DFT results

formula; symmetry; system; functional; result
BiTiO₃; Pm3̄m; -; r²SCAN+SOC; near-Fermi-level density of states (DOS, window half-width ≈ 0.2 eV) 0.616 states/eV per atom
Ta2NiAs; P21/m; -; PBEsol; near-Fermi-level density of states (DOS, window half-width ≈ 0.2 eV) 0.519 states/eV per atom
PdCo₂Si₂; P4/mbm; -; r²SCAN+rVV10; near-Fermi-level density of states (DOS, window half-width ≈ 0.2 eV) 0.517 states/eV per atom
PtPd₂Yb; P4/mmm; +1.6% biaxial strain in the (001) plane, other dimensions held; SCAN+rVV10; "near-Fermi-level density of states (DOS, window half-width ≈ 0.2 eV) 0.875 states/eV per atom; mean carrier speed at the Fermi energy 3.678 10⁵ m/s; strain energy 8.825 meV per atom; ⟨σ∥⟩ (tension positive) 4.846 GPa"